{"compound": "ordered Cs0.5Rb0.5CdF3", "space_group": "P4/mmm", "method": "r²SCAN with spin–orbit coupling", "valence spin splitting [meV]": 0.00, "valence spin splitting coefficient α [eV Å]": 0.00, "conduction spin splitting [meV]": 0.00, "conduction spin splitting coefficient α [eV Å]": 0.00}